PBEsol+D3(BJ) gives N substituting for O (site 4 of 4) in Sn3GeO8 (Pmmm) (1-in-16 replacement) (remark: doubtful: it includes the strain energy of another functional's geometry) a ΔE_sub of 4.19 eV.